r2SCAN run on Sc4In3N7 (R3), C substituting for N (site 2 of 3), 1 in 14 finished: substitutional energy = 3.81 eV
HSEsol run on TaWCN (P-6m2) finished: electronic DOS in a window of about ±0.4 eV centered on the Fermi energy = 0.118 states/eV per atom
HISS+SOC run on Ir-Rh-In compound IrRhIn2 (Fm-3m), (110) slab, 11.3 Å film finished: WF = 4.87 eV
r2SCAN run on CsGaSe2 (C2/c), neutral Cs vacancy, 32-atom cell (remark: doubtful) finished: net magnetic moment of the simulation cell (spin only) = 0.000 μB, maximum site-projected spin moment = 0.000 μB
TASK run on TaFeTe2 (P3m1), sheet, 3 layers finished: magnetic moment per atom = 0.25 Bohr magnetons per atom
BEEF-vdW run on hafnium zirconium bismuth antimonide HfZrBiSb (P-3m1), (11-20) slab, 10.3 Å film finished: electronic DOS in a window of about ±0.2 eV centered on the Fermi energy = 0.692 states/eV per atom
PBEsol run on Ba3Au4Cu2 (C2/m), (110) surface, 8.5 Å film finished: electronic DOS in a window of about ±0.2 eV centered on the Fermi energy = 0.398 states/eV per atom
r2SCAN+D3(BJ)+SOC run on L12 Pt3In (Pm-3m), (111) surface, 9.2 Å film finished: WF = 4.93 eV
HSE06 run on W-Pd compound WPd12 (Im-3), neutral C interstitial defect, 26-atom cell, W-rich (remark: doubtful: it includes the strain energy of another functional's geometry) finished: formation energy = 0.81 eV
TM run on ordered Ba0.75Sr0.25Mg (P4/mmm), neutral vacant Mg site (14-fold site), 32-atom cell finished: electronic DOS in a window of about ±0.4 eV centered on the Fermi energy = 1.055 states/eV per atom
EV93 run on barium zinc germanide BaZnGe3 (I4mm), (100) slab, 4.7 Å film (remark: doubtful) finished: electronic DOS in a window of about ±0.2 eV centered on the Fermi energy = 0.555 states/eV per atom
PBEsol run on palladium gold antimonide PdAuSb2, slab cut parallel to the (10-10) plane, about 15 Å thick, with Bi for the outermost Sb finished: mean nearest-neighbour distance = 2.731 angstrom, thickness t measured between outermost atomic centres = 13.36 angstrom, nearest-neighbour separation between a substitutional atom and the host film = 2.788 angstrom